Q: What does DFT-r2SCAN give for Hf3NbB4 in Amm2?
A: The mean atomic volume is 12 Å³ per atom.

Q: What does r2SCAN+rVV10 give for selenium(I) chloride in P2<sub>1</sub>/c?
A: The calculated energy gap is 2.2 eV.

Task: estimate the DFT-r2SCAN result for KCu<sub>2</sub>AsS<sub>3</sub> in P-1.
Answer: average electron effective mass 1.70 m_0

Task: estimate the r2SCAN+rVV10 result for SrPtSb-type BaPtAs.
Answer: formation enthalpy -1.1 eV per atom

Q: What does r2SCAN+rVV10 give for Fr2PuO2Cl4 in C2/m?
A: The effective electron mass in the b direction is 7.3 m_0 and the electron effective mass m<sub>e</sub>* along the c direction is 34 m_0.

Task: estimate the DFT-HSE06 result for TmK3Si2O7 in P63/mcm (remark: 4f levels left out).
Answer: calculated energy gap 5.4 eV

Task: estimate the r2SCAN+rVV10 result for YMgSc4Se8 in R3m.
Answer: average Bader charge of Y 1.94 e, average Bader charge of Mg 1.65 e, average Bader charge of Sc 1.78 e and average Bader charge of Se -1.34 e

Q: What does DFT-r2SCAN give for MnRuSn<sub>4</sub> in I4/mcm?
A: The d<sub>NN</sub>(Mn–Ru) is 2.80 Å and the d<sub>NN</sub>(Ru–Sn) is 2.82 Å.